Calculated properties

ZnO in the flat-layer P6_3/mmc-type hexagonal structure (planarity imposed), with Li on 16.7% and Al on 16.7% of cation sites (stress-free, one quasi-random Zn32Li8Al8O48 cell) was studied in HSE06 on r2SCAN+rVV10 geometries (remark: not checked against measurements), where its ΔE_VBM with respect to the wurtzite phase (aligned at anion sites) equals 0.07 eV and its shift of the conduction band minimum from its wurtzite-phase value, referenced to the anions equals 0.09 eV.